DFT results

compound; space group; system; functional; result
Ba2Sr7; P-3m1; (10-10) surface, 11.6 Å film; WC; density of states within about 0.2 eV of the Fermi level 0.956 states/eV per atom
K4Pd2H6BrCl; Imm2; -; HSE06 hybrid DFT; energy of formation -0.67 eV/atom
CaMgAg4Au; I-4m2; -; DFT (PBEsol); energy of formation -0.28 eV/atom
PtNi3; Cmmm; Al replacing Pt, 1-in-8 replacement; r2SCAN meta-GGA; "lattice constant a 5.122 Å; lattice constant b 10.26 Å; lattice constant c 3.592 Å; mean distance from the doped site to its 12 nearest neighbours 2.545 Å; change in volume per atom -0.710 %"